## Nb2Ge in Pnma
GGA-PBEsol results
net spin moment: 0.0 μB/atom

## KSc3O5 in Pnma
r²SCAN results
net spin moment: 0.0 μB/atom

## ordered In$_{0.5}$Ga$_{0.5}$Sn in I$\bar{4}$2d, #122
r2SCAN+rVV10 results
net spin moment: 0.0 μB/atom

## RuIn$_{15}$Sb$_{16}$ in I$\bar{4}$m2, #119
r2SCAN+rVV10 results
net spin moment: 0.0 μB/atom

## 1T-GeS2 in P-3m1
r2SCAN+D4 results
net spin moment: 0.0 μB/atom

## SrTi$_{3}$O$_{7}$ in Cmce, #64
r²SCAN results
net spin moment: 0.0 μB/atom

## Mn$_{4}$Pt$_{12}$B in Im$\bar{3}$m, #229
r²SCAN results
net spin moment: 1.1 μB/atom

## Eu$_{3}$Zn$_{2}$Sb$_{4}$ in C2/m, #12
r2SCAN+rVV10 results
net spin moment: 2.3 μB/atom